unsupported 5-cation-layer ZrO2 (-111) slab cleaved from the monoclinic P21/c phase, 44 Å² surface cell, 3 HCl added to each of the top and bottom faces by r2SCAN on r2SCAN+rVV10 geometries (remark: not checked against measurements; sensitive to the arrangement of H) => magnitude of the vacuum-level step across the film 0.00 eV
free-standing (100) slab of nonpolar orthorhombic (Pbcn) HfO2 with 6 cation layers, indexing cell 4.9 Å × 5.7 Å × 5.2 Å, O-to-NH substitution density of 1 per 30 Å² per side by HSE06 on r2SCAN+rVV10 geometries (remark: not checked against measurements; sensitive to the arrangement of H) => magnitude of the vacuum-level step across the film 0.00 eV, Δ(E_vac − E_VBM) relative to the bare film (bulk VBM, mean of the two faces) -1.20 eV
isolated slab with 4 metal-atom layers built from bulk ferroelectric Pca21 Hf0.5Zr0.5O2 in the (010) orientation, polar along c, Hf and Zr ordered in alternate layers, after adsorption of 2 H2O on each face of the 27 Å² cell by LDA on r2SCAN+rVV10 geometries (remark: not checked against measurements; sensitive to the arrangement of H) => magnitude of the vacuum-level step across the film 0.00 eV